Within r²SCAN, Ag₅Si (Amm2) (+3% [100] uniaxial strain) is found to have a mean density of states in a window of roughly ±0.2 eV centred on E_F of 0.288 states/eV per atom, a ΔE vs. the undeformed cell of 3.455 meV/atom and a σ_uniaxial (tensile > 0) of 2.285 GPa.

Within r²SCAN, Al₃Ta₂ (Cmcm) (at a pressure of 20 GPa) is found to have a mean density of states in a window of roughly ±0.2 eV centred on E_F of 0.509 states/eV per atom.

Within SG4, Ge₂NiPd₂Pt (P-4m2) is found to have a mean density of states in a window of roughly ±0.2 eV centred on E_F of 0.189 states/eV per atom.

Within HSE, AsSn₂Ti₆ (P-62m) is found to have a mean density of states in a window of roughly ±0.2 eV centred on E_F of 0.335 states/eV per atom.